Relaxed structures from a DFT study of N on O's site near the interface of amorphous HfO2 on amorphous InGaZn4O7

They can include metastable forms and reference structures, such as a clean host or a free molecule. Learned potentials proposed many of the starting structures, and made any amorphous part.

A periodic cell (Ga11Hf40In11NO156Zn44, charge +2, net moment 1 μB), relaxed in r2SCAN:
263
Lattice="11 0 0 0 11 0 0 0 26.5684" pbc="T T T"
O 7.066 0.596 0.021
O 4.299 8.577 0.113
In 2.331 2.561 0.553
O 10.94 7.037 0.574
O 2.896 6.437 0.666
O 9.724 9.415 0.821
O 6.684 8.895 0.909
Zn 0.19 10.748 0.875
Zn 5.673 1.661 1.143
Zn 7.346 7.034 1.13
O 1.418 4.277 1.353
O 6.146 5.463 1.351
Zn 2.777 8.315 1.427
In 7.99 10.343 1.527
O 1.761 9.886 1.592
O 5.027 10.872 1.555
N 10.347 1.253 1.888
Zn 4.442 6.118 1.926
Zn 10.21 7.928 2.181
Zn 3.23 10.917 2.267
O 9.055 0.985 2.355
O 2.65 1.815 2.476
O 5.648 2.9 2.575
O 8.921 4.242 2.64
Zn 5.519 9.152 2.583
Zn 6.905 4.329 2.734
O 8.431 7.304 2.765
Ga 9.755 2.746 2.945
O 4.203 7.824 2.879
Zn 1.581 5.138 3.076
O 7.085 10.078 3.524
O 3.583 5.379 3.553
O 0.211 6.475 3.607
In 3.914 3.225 3.713
Zn 1.245 1.855 3.836
O 10.309 9.168 3.904
O 4 10.629 4.085
In 9.038 5.832 4.156
Zn 5.792 0.303 4.393
O 1.874 3.585 4.41
O 10.287 2.011 4.551
O 7.118 4.892 4.609
Ga 3.648 7.011 4.64
O 2.244 8.365 4.594
Zn 8.281 8.862 4.556
Ga 0.465 7.939 4.736
Zn 10.271 10.971 4.694
O 1.329 0.301 5.136
O 5.095 2.123 5.083
Ga 2.786 10.011 5.248
Zn 6.474 3.389 5.576
O 8.3 7.269 5.676
O 5.126 7.424 5.662
O 10.105 5.019 5.833
Zn 1.122 4.753 5.858
O 8.964 10.419 6.027
Zn 6.563 6.178 6.128
Zn 9.667 3.149 6.237
O 2.495 6.127 6.196
O 6.08 10.87 6.362
O 0.151 7.941 6.549
Ga 1.226 1.399 6.686
O 7.894 2.426 6.692
Zn 4.735 1.311 6.799
Zn 5.423 8.999 6.751
Ga 7.77 0.515 6.929
O 0.582 3.089 6.924
O 5.404 4.544 6.897
O 3.366 9.475 6.937
In 9.507 6.637 7.343
O 2.901 1.122 7.392
Zn 10.323 9.604 7.378
Zn 3.751 5.33 7.505
Zn 2.046 7.714 7.545
O 0.028 0.434 7.687
O 7.667 5.569 7.963
O 6.387 8.37 8.348
O 5.276 2.051 8.513
In 6.584 3.721 8.489
Ga 2.715 10.492 8.497
O 7.74 0.303 8.737
Zn 0.715 3.941 8.745
O 10.722 5.6 8.72
O 9.442 8.447 8.724
O 3.501 6.948 8.834
O 1.399 9.199 8.75
O 2.675 4.191 8.89
Zn 3.358 2.395 9.235
Ga 0.26 0.978 9.452
Zn 4.678 8.384 9.468
In 6.794 6.513 9.619
O 4.228 10.279 9.619
Zn 5.777 0.588 9.661
O 2.07 0.826 9.821
O 10.727 2.66 9.819
In 7.753 9.39 9.799
O 5.393 4.943 10.04
In 10.978 8.994 10.329
Zn 8.312 1.384 10.435
O 7.399 3.15 10.426
O 10.122 10.934 10.391
In 3.326 5.561 10.467
Ga 10.336 5.95 10.463
O 8.484 6.157 10.87
O 6.104 8.049 10.862
O 4.121 2.12 11.049
O 0.61 7.148 11.015
O 6.95 0.018 11.101
Zn 5.608 3.387 11.402
O 8.992 8.9 11.494
In 3.352 0.016 11.553
Zn 8.46 4.309 11.644
O 10.459 4.59 11.725
Zn 10.794 2.662 11.787
O 1.599 9.826 11.9
O 2.333 4.622 12.087
O 3.744 6.963 12.05
Zn 2.089 7.987 12.161
O 9.109 1.633 12.304
Zn 9.446 10.662 12.27
Zn 2.77 2.689 12.405
Zn 8.337 7.424 12.543
Ga 5.199 7.988 12.584
O 4.75 9.782 12.595
O 1.04 1.833 12.973
Zn 6.417 10.808 12.959
Zn 0.592 5.458 13.088
O 5.155 4.04 13.189
O 6.587 7.057 13.405
O 3.716 0.967 13.473
O 8.192 4.125 13.556
Zn 3.487 5.109 13.666
O 1.411 7.131 13.75
Zn 1.057 10.891 13.703
O 6.545 1.641 13.791
Ga 8.278 2.292 13.87
O 9.568 6.677 13.873
O 10.23 9.986 13.898
Zn 6.499 5.126 13.96
Zn 10.761 8.13 14.337
O 7.197 9.606 14.301
O 2.962 3.223 14.399
O 10.938 4.27 14.63
Zn 4.097 10.281 14.604
Hf 4.813 2.254 14.704
O 4.546 8.214 14.699
O 2.195 9.748 14.873
Hf 1.147 2.7 14.99
O 9.311 1.529 15.189
Hf 9.276 5.261 15.32
Hf 2.599 7.727 15.386
Hf 8.775 10.325 15.412
O 3.097 5.769 15.478
Hf 6.54 7.865 15.525
O 0.974 0.877 15.644
O 7.259 5.908 15.608
O 4.776 0.688 16.025
O 5.086 3.775 16.076
O 0.663 7.919 16.142
O 8.486 8.344 16.137
O 8.176 3.766 16.217
O 7.555 0.447 16.595
O 10.278 9.973 16.668
O 1.843 3.324 16.811
Hf 1.333 10.249 16.87
O 5.37 6.547 17.026
O 5.89 9.092 17.029
O 9.794 6 17.107
Hf 8.736 2.086 17.211
Hf 3.375 4.667 17.179
O 2.934 8.749 17.156
Hf 6.589 4.72 17.368
Hf 10.139 7.987 17.486
Hf 5.838 0.058 17.679
O 1.953 0.657 18.11
O 10.23 3.496 18.071
Hf 4.482 7.916 18.183
O 10.118 1.001 18.302
O 7.245 2.851 18.335
O 2.978 6.244 18.435
Hf 0.903 2.27 18.471
O 4.888 4.278 18.534
O 0.455 9.265 18.636
O 7.68 5.839 18.762
O 8.802 8.633 18.972
O 4.703 9.871 18.985
O 7.444 0.235 19.069
O 5.105 1.477 19.238
O 2.291 3.784 19.212
Hf 9.571 5.102 19.18
O 0.193 6.685 19.281
Hf 9.309 10.607 19.59
O 5.582 7.387 19.865
Hf 4.164 3.225 20.102
Hf 1.786 5.609 20.144
Hf 7.179 1.975 20.299
Hf 7.635 7.617 20.27
O 0.557 1.931 20.449
O 8.619 3.607 20.428
Hf 1.062 8.782 20.434
Hf 4.351 10.96 20.584
O 2.392 10.287 20.651
O 10.897 4.618 20.777
O 2.632 7.48 20.841
O 8.938 1.115 20.9
O 8.907 6.334 20.995
O 10.828 10.317 21.046
O 3.3 1.666 21.14
O 5.895 3.405 21.127
O 3.45 4.823 21.322
O 8.318 9.505 21.335
O 6.14 0.522 21.499
Hf 10.022 2.736 21.554
Hf 4.668 7.342 21.72
Hf 1.528 0.759 21.821
O 4.747 9.404 21.885
O 10.929 7.865 22.037
O 6.717 7.906 22.171
O 1.324 5.757 22.406
Hf 10.129 5.86 22.524
O 1.436 2.924 22.732
O 5.694 5.863 22.725
Hf 6.658 9.958 22.656
O 7.799 2.497 22.825
Hf 9.928 9.833 22.895
Hf 6.447 4.032 22.992
O 1.384 9.639 23.003
O 10.791 1.004 23.059
Hf 2.677 4.345 23.206
O 10.174 3.879 23.256
O 3.593 7.424 23.43
Hf 1.55 7.589 23.411
O 8.191 5.408 23.547
O 2.616 0.74 23.615
O 4.54 3.384 23.556
O 8.268 10.802 23.67
O 8.864 8.186 23.789
Hf 7.073 7.058 24.134
O 5.729 0.589 24.333
Hf 0.293 2.469 24.541
O 10.954 6.694 24.488
O 6.096 8.904 24.524
Hf 7.712 1.475 24.637
Hf 4.067 1.7 24.631
O 2.402 5.674 24.807
O 10.702 9.755 24.877
Hf 1.781 10.371 24.921
Zn 8.958 4.162 24.978
O 2.283 3.048 25.077
O 6.947 3.465 25.083
O 9.431 2.06 25.305
O 5.562 6.112 25.326
O 2.058 8.396 25.268
Hf 3.846 7.107 25.457
O 10.813 4.162 25.727
Hf 9.854 8.051 25.652
O 3.605 0.001 25.801
O 8.174 6.975 25.944
O 1.002 1.001 26.059
Hf 5.467 10.1 26.101
Zn 5.733 4.374 26.297
Hf 1.029 5.584 26.365
O 4.475 2.682 26.483

A periodic cell (Ga11Hf40In11NO156Zn44, net moment 1 μB), relaxed in r2SCAN:
263
Lattice="11 0 0 0 11 0 0 0 26.5684" pbc="T T T"
O 7.107 0.669 -0.001
O 4.378 8.6 0.095
In 2.319 2.604 0.567
O 2.939 6.45 0.615
O 10.951 7.101 0.594
O 6.773 8.969 0.896
O 9.688 9.504 0.893
Zn 0.107 10.899 1.021
Zn 7.324 7.084 1.132
Zn 5.649 1.709 1.188
O 1.857 9.972 1.194
O 1.461 4.353 1.32
O 6.139 5.509 1.334
Zn 2.784 8.334 1.373
O 5.114 10.885 1.544
In 7.951 10.491 1.67
Zn 4.404 6.046 1.946
N 10.922 1.447 2.141
Zn 10.141 7.953 2.198
Zn 3.259 10.935 2.171
O 2.856 1.841 2.399
O 5.591 3.017 2.537
Zn 5.452 9.084 2.549
O 8.915 4.072 2.663
Zn 6.959 4.317 2.673
O 8.423 7.18 2.775
O 4.109 7.782 2.829
Ga 9.474 2.381 2.916
O 8.321 0.936 3.069
Zn 1.506 5.067 3.109
Zn 1.141 1.772 3.633
O 3.522 5.356 3.571
O 0.174 6.452 3.633
O 6.925 9.775 3.616
In 3.88 3.196 3.722
O 10.197 9.152 3.905
O 4.026 10.511 3.979
In 9.086 5.659 4.128
Zn 9.665 0.06 4.445
Zn 5.816 0.211 4.383
O 1.821 3.488 4.373
Zn 8.17 8.591 4.443
O 7.104 4.846 4.589
Ga 3.573 6.993 4.622
O 2.181 8.356 4.575
O 10.15 1.983 4.692
Ga 0.392 7.961 4.733
O 1.447 0.343 5.049
O 5.089 2.058 5.047
Ga 2.775 10.021 5.178
Zn 6.453 3.336 5.517
O 5.074 7.386 5.633
O 8.284 7.137 5.676
Zn 1.115 4.656 5.842
O 10.109 4.975 5.877
Zn 6.528 6.126 6.056
O 8.848 10.407 6.081
Zn 9.633 3.09 6.213
O 2.453 6.093 6.198
O 6.002 10.857 6.393
Ga 1.183 1.357 6.563
O 0.114 7.941 6.553
Zn 5.392 8.969 6.704
Zn 4.668 1.306 6.776
O 7.804 2.438 6.787
O 5.396 4.527 6.877
O 3.333 9.471 6.891
Ga 7.681 0.514 6.954
O 0.578 3.039 6.954
In 9.508 6.58 7.33
Zn 10.207 9.603 7.274
O 2.856 1.137 7.41
Zn 3.742 5.307 7.482
Zn 2.028 7.7 7.506
O 0.105 0.331 7.67
O 7.688 5.509 7.998
O 6.37 8.341 8.319
In 6.613 3.663 8.436
O 5.25 2.037 8.506
Ga 2.69 10.484 8.459
Zn 0.703 3.917 8.727
O 10.736 5.597 8.745
O 9.421 8.433 8.71
O 7.707 0.285 8.763
O 3.513 6.912 8.817
O 1.49 9.111 8.822
O 2.665 4.176 8.897
Zn 3.328 2.362 9.202
Ga 0.26 0.952 9.405
Zn 4.657 8.376 9.413
Zn 5.76 0.568 9.639
In 6.776 6.476 9.592
O 4.218 10.267 9.597
O 2.057 0.794 9.839
O 10.713 2.626 9.807
In 7.726 9.362 9.784
O 5.385 4.917 10.044
In 10.956 8.963 10.259
Zn 8.291 1.356 10.446
O 7.391 3.124 10.429
O 10.131 10.912 10.377
In 3.332 5.539 10.451
Ga 10.315 5.93 10.476
O 6.081 8.02 10.83
O 8.462 6.137 10.886
O 4.096 2.112 11.045
O 6.92 0 11.109
O 0.549 7.151 11.076
Zn 5.594 3.371 11.375
In 3.348 -0.001 11.532
O 8.962 8.888 11.483
Zn 8.445 4.281 11.638
O 10.448 4.563 11.732
Zn 10.795 2.63 11.762
O 1.607 9.824 11.938
O 2.322 4.62 12.086
O 3.73 6.933 12.072
Zn 2.072 7.979 12.163
Zn 9.462 10.633 12.246
O 9.111 1.607 12.309
Zn 2.764 2.684 12.393
Zn 8.333 7.408 12.538
Ga 5.2 7.968 12.538
O 4.738 9.752 12.594
O 1.04 1.833 12.976
Zn 6.403 10.796 12.959
Zn 0.6 5.451 13.072
O 5.164 4.029 13.183
O 6.571 7.056 13.407
O 3.741 0.948 13.476
O 8.2 4.116 13.565
Zn 3.497 5.116 13.648
Zn 1.067 10.874 13.693
O 6.558 1.629 13.806
O 1.416 7.125 13.772
Ga 8.29 2.282 13.872
O 9.56 6.682 13.885
O 10.227 9.98 13.894
Zn 6.504 5.117 13.962
Zn 10.769 8.127 14.338
O 7.187 9.607 14.31
O 2.97 3.216 14.387
O 10.951 4.279 14.638
Zn 4.099 10.271 14.605
Hf 4.821 2.249 14.7
O 4.541 8.223 14.747
O 2.199 9.741 14.894
Hf 1.153 2.699 14.982
O 9.326 1.537 15.2
Hf 9.287 5.262 15.328
Hf 2.604 7.72 15.41
Hf 8.772 10.332 15.402
O 3.118 5.762 15.476
Hf 6.533 7.867 15.529
O 0.99 0.875 15.635
O 7.268 5.909 15.606
O 4.787 0.698 16.042
O 5.105 3.773 16.079
O 8.485 8.354 16.143
O 8.196 3.771 16.237
O 0.667 7.93 16.16
O 7.559 0.463 16.585
O 10.281 9.984 16.649
O 1.862 3.315 16.802
Hf 1.337 10.258 16.87
O 5.399 6.563 17.038
O 5.902 9.105 17.039
O 9.812 6.016 17.112
Hf 8.748 2.084 17.235
Hf 3.397 4.651 17.176
O 2.929 8.754 17.188
Hf 6.611 4.731 17.385
Hf 10.129 8.012 17.487
Hf 5.856 0.077 17.691
O 1.982 0.66 18.103
O 10.259 3.505 18.074
Hf 4.499 7.93 18.194
O 10.156 1.011 18.297
O 7.272 2.88 18.361
O 3 6.24 18.409
Hf 0.931 2.272 18.477
O 4.911 4.285 18.54
O 0.411 9.326 18.654
O 7.707 5.846 18.772
O 8.797 8.662 18.967
O 4.722 9.885 18.993
O 7.496 0.288 19.058
O 5.111 1.487 19.236
O 2.331 3.787 19.194
Hf 9.603 5.112 19.189
O 0.237 6.744 19.295
Hf 9.355 10.621 19.612
O 5.618 7.416 19.865
Hf 4.189 3.225 20.114
Hf 1.827 5.623 20.138
Hf 7.23 2.007 20.337
Hf 7.667 7.641 20.287
O 8.679 3.634 20.435
Hf 1.077 8.776 20.421
O 0.629 1.92 20.453
Hf 4.379 10.974 20.597
O 10.966 4.63 20.742
O 2.421 10.278 20.693
O 2.689 7.501 20.786
O 8.998 1.15 20.896
O 8.962 6.363 20.991
O 5.921 3.441 21.115
O 10.877 10.33 21.073
O 3.344 1.666 21.196
O 3.455 4.825 21.314
O 8.361 9.535 21.333
O 6.183 0.538 21.478
Hf 10.109 2.759 21.553
Hf 4.697 7.386 21.722
Hf 1.564 0.744 21.881
O 4.792 9.44 21.899
O 10.974 7.909 22.045
O 6.759 7.941 22.173
O 1.351 5.806 22.402
Hf 10.165 5.901 22.543
O 1.443 2.957 22.725
O 5.712 5.896 22.684
Hf 6.71 9.996 22.667
O 7.782 2.52 22.794
Hf 9.989 9.875 22.942
O 10.79 1.061 23.037
Hf 6.466 4.069 22.998
O 1.379 9.696 23.11
O 10.195 3.932 23.228
Hf 2.693 4.374 23.215
O 3.617 7.488 23.423
O 4.561 3.418 23.539
O 8.221 5.456 23.539
Hf 1.571 7.636 23.452
O 2.567 0.781 23.714
O 8.31 10.854 23.67
O 8.898 8.246 23.81
Hf 7.114 7.098 24.145
O 5.763 0.622 24.295
Hf 0.341 2.492 24.549
O 10.957 6.758 24.503
O 6.15 8.941 24.512
Hf 4.095 1.735 24.64
Hf 7.73 1.518 24.651
O 2.416 5.731 24.774
O 10.709 9.818 24.944
Zn 9.001 4.198 24.972
O 2.328 3.111 25.072
O 6.982 3.515 25.065
Hf 1.815 10.397 25.102
O 9.456 2.133 25.276
O 5.6 6.125 25.283
O 2.079 8.385 25.31
Hf 3.896 7.138 25.45
O 10.87 4.215 25.686
Hf 9.855 8.131 25.71
O 3.689 0.047 25.817
O 8.192 7.011 25.95
O 0.999 1.09 26.057
Hf 5.554 10.144 26.111
Zn 5.75 4.392 26.305
O 4.52 2.721 26.443
Hf 1.057 5.654 26.36

A periodic cell (Ga11Hf40In11NO156Zn44, charge +3), relaxed in r2SCAN:
263
Lattice="11 0 0 0 11 0 0 0 26.5684" pbc="T T T"
O 4.357 8.409 0.173
In 2.223 2.52 0.513
O 2.831 6.214 0.632
O 0.034 7.086 0.637
O 9.698 9.483 0.877
Zn 5.534 1.624 1.044
O 6.731 8.938 0.967
Zn 0.042 10.916 1.044
Zn 7.404 7.102 1.212
O 1.78 9.945 1.232
Ga 10.164 3.558 1.44
O 6.215 5.544 1.444
Zn 2.714 8.259 1.356
O 1.049 4.126 1.487
O 4.952 10.819 1.491
In 7.96 10.489 1.574
O 8.716 1.404 1.925
Zn 4.446 6.088 1.937
N 10.079 1.552 1.962
Zn 10.234 7.94 2.207
Zn 3.174 10.895 2.222
O 5.551 3.011 2.328
O 2.713 1.836 2.414
O 8.985 4.302 2.576
Zn 5.461 9.134 2.566
Zn 7.045 4.153 2.684
O 8.464 7.33 2.833
O 4.106 7.81 2.832
Zn 1.574 5.08 3.148
O 10.432 1.522 3.44
O 3.547 5.351 3.524
O 7.037 10.042 3.529
Zn 1.278 1.866 3.73
In 3.948 3.211 3.679
O 0.223 6.392 3.681
O 10.339 9.064 3.892
O 3.934 10.642 4.045
In 9.065 5.746 4.143
Zn 5.76 0.231 4.42
Zn 8.234 8.738 4.436
O 1.918 3.51 4.468
Zn 10.263 10.89 4.521
O 7.133 4.841 4.558
Ga 3.6 7.008 4.629
O 2.216 8.383 4.577
Ga 0.472 7.867 4.789
O 5.156 2.107 5.009
O 1.276 0.317 5.12
Ga 2.74 10.033 5.245
Zn 6.496 3.384 5.581
O 5.106 7.426 5.612
O 8.281 7.234 5.669
Zn 1.102 4.721 5.856
O 10.091 5.045 5.901
O 9.009 10.511 5.959
O 2.465 6.117 6.134
Zn 6.549 6.167 6.061
O 6.059 10.865 6.379
Zn 9.534 3.352 6.596
O 0.154 7.96 6.592
Ga 1.205 1.386 6.668
Zn 4.727 1.345 6.764
O 7.875 2.444 6.753
Zn 5.359 8.955 6.813
Ga 7.766 0.504 6.907
O 0.479 3.055 6.892
O 5.4 4.546 6.871
O 3.339 9.494 6.924
Zn 10.268 9.646 7.323
O 2.895 1.143 7.357
In 9.48 6.678 7.361
Zn 3.75 5.364 7.454
Zn 2.037 7.737 7.573
O 0.063 0.406 7.713
O 7.671 5.548 7.979
O 6.31 8.354 8.4
O 5.254 2.063 8.503
In 6.531 3.751 8.523
Ga 2.729 10.512 8.502
O 7.734 0.293 8.717
Zn 0.721 3.955 8.743
O 10.697 5.597 8.72
O 3.501 6.929 8.737
O 9.409 8.488 8.697
O 1.452 9.201 8.82
O 2.659 4.203 8.881
Zn 3.359 2.415 9.238
Ga 0.281 0.991 9.459
Zn 5.794 0.568 9.601
In 6.798 6.542 9.618
O 4.236 10.289 9.639
Zn 4.602 8.345 9.666
O 2.093 0.864 9.811
O 10.716 2.675 9.8
In 7.732 9.403 9.824
O 5.386 4.979 10.069
In 10.942 9.012 10.288
Zn 8.313 1.404 10.435
O 7.391 3.17 10.449
In 3.311 5.607 10.431
O 10.118 10.97 10.387
Ga 10.342 5.963 10.469
O 8.497 6.156 10.878
O 6.264 8.1 10.923
O 0.6 7.181 11.005
O 6.953 0.062 11.091
O 4.099 2.188 11.074
Zn 5.606 3.418 11.436
O 9.031 8.916 11.494
In 3.376 0.068 11.562
O 3.77 7.382 11.556
Zn 8.485 4.32 11.654
O 10.512 4.611 11.733
Zn 10.793 2.673 11.776
O 1.597 9.94 11.951
Zn 2.059 8.078 12.122
O 2.467 4.765 12.18
O 9.122 1.652 12.315
Zn 9.491 10.682 12.263
Zn 2.777 2.758 12.426
Zn 8.329 7.44 12.531
Ga 5.212 8.041 12.576
O 4.784 9.842 12.632
O 1.061 1.913 12.976
Zn 6.457 10.841 12.95
Zn 0.644 5.482 13.089
O 5.186 4.035 13.259
O 6.566 7.042 13.399
O 3.744 1.002 13.496
O 8.239 4.142 13.576
O 1.468 7.17 13.72
Zn 1.085 10.914 13.713
O 6.578 1.644 13.832
Ga 8.306 2.311 13.888
Zn 3.527 5.028 13.855
O 9.553 6.702 13.909
O 10.243 10.005 13.899
Zn 6.55 5.13 13.977
Zn 10.776 8.145 14.306
O 7.21 9.592 14.279
O 2.972 3.207 14.453
O 10.969 4.321 14.645
O 4.524 8.148 14.639
Zn 4.106 10.287 14.592
Hf 4.837 2.237 14.734
O 2.23 9.757 14.919
Hf 1.133 2.715 15.012
O 9.331 1.551 15.215
Hf 9.303 5.273 15.356
Hf 2.587 7.725 15.405
Hf 8.773 10.357 15.382
Hf 6.545 7.864 15.495
O 0.983 0.87 15.61
O 3.082 5.769 15.585
O 7.292 5.925 15.63
O 4.785 0.68 16.054
O 0.639 7.93 16.132
O 5.093 3.76 16.157
O 8.466 8.381 16.159
O 8.17 3.774 16.251
O 7.546 0.46 16.58
O 10.271 10.009 16.635
O 1.831 3.329 16.828
Hf 1.333 10.269 16.866
O 5.859 9.104 16.967
O 5.417 6.54 17.051
O 9.819 6.032 17.168
O 2.915 8.714 17.203
Hf 8.736 2.082 17.252
Hf 3.407 4.611 17.26
Hf 6.611 4.726 17.41
Hf 10.087 8.058 17.454
Hf 5.862 0.057 17.679
O 10.231 3.483 18.004
O 1.978 0.681 18.077
Hf 4.514 7.912 18.173
O 10.16 1.008 18.308
O 7.297 2.906 18.427
Hf 0.924 2.276 18.495
O 3.021 6.22 18.5
O 4.95 4.282 18.633
O 0.375 9.335 18.64
O 7.726 5.858 18.853
O 8.783 8.645 19.009
O 4.78 9.836 18.985
O 7.537 0.328 19.062
O 5.052 1.454 19.233
O 2.432 3.71 19.176
Hf 9.663 5.076 19.19
O 0.295 6.78 19.43
Hf 9.381 10.631 19.617
O 5.6 7.38 19.873
Hf 4.205 3.141 20.134
Hf 1.849 5.564 20.146
Hf 7.676 7.511 20.248
Hf 7.29 2.015 20.381
O 0.157 4.361 20.441
Hf 1.051 8.676 20.383
O 0.687 1.75 20.454
O 8.736 3.654 20.505
O 2.429 10.202 20.633
Hf 4.388 10.907 20.584
O 9.067 1.178 20.924
O 2.645 7.439 20.984
O 9.062 6.335 21.051
O 10.903 10.236 21.08
O 5.901 3.38 21.193
O 6.228 0.471 21.416
O 3.411 1.55 21.392
O 3.38 4.74 21.382
O 8.398 9.53 21.402
Hf 10.245 2.792 21.522
Hf 4.695 7.346 21.724
Hf 1.584 0.619 21.886
O 4.794 9.399 21.903
O 6.775 7.877 22.163
O 0.014 7.953 22.173
O 1.165 5.742 22.395
Hf 6.692 9.953 22.633
O 1.315 2.872 22.655
O 5.673 5.835 22.689
Hf 10.005 6.059 22.798
O 7.654 2.445 22.893
Hf 9.941 9.771 22.874
O 10.745 0.889 23.01
Hf 6.307 3.986 23.094
Hf 2.516 4.321 23.18
O 1.646 9.694 23.162
O 10.21 3.911 23.351
Hf 1.679 7.586 23.425
O 3.716 7.513 23.497
O 4.356 3.361 23.636
O 8.088 5.301 23.621
O 9.006 7.868 23.711
O 8.292 10.666 23.781
O 2.225 1.026 23.966
O 5.767 0.495 24.137
Hf 7.063 7.03 24.122
Hf 4.109 1.509 24.505
Hf 0.275 2.237 24.456
O 6.187 8.857 24.522
Hf 7.696 1.387 24.637
O 2.392 5.767 24.671
O 10.997 6.588 24.654
O 10.691 9.649 24.866
Zn 8.891 4.074 24.97
O 6.831 3.335 25.177
Hf 1.757 10.267 25.15
O 9.443 2.062 25.287
O 1.621 3.567 25.317
O 5.601 6.03 25.29
O 2.047 8.268 25.359
Hf 3.867 6.993 25.479
O 3.699 10.713 25.548
Hf 9.878 8.022 25.761
O 8.138 7.067 25.973
Hf 5.518 9.957 26.103
O 0.925 1.012 26.175
O 4.167 2.352 26.313
Hf 0.981 5.53 26.255
O 10.156 4.442 26.375
Zn 6.113 4.521 26.426
O 6.932 0.564 26.49
